DFT results

We ran r2SCAN on the (11-20) surface plane of LuLaO2 (R-3m, no. 166) (t_film = 8.4 Å) and found that its computed energy gap is 0.00 eV.
We ran PBEsol on the (0001) surface plane of Nb4W3 (R-3m, no. 166) (t_film = 19.4 Å) and found that its surface energy is 3.43 J/m^2.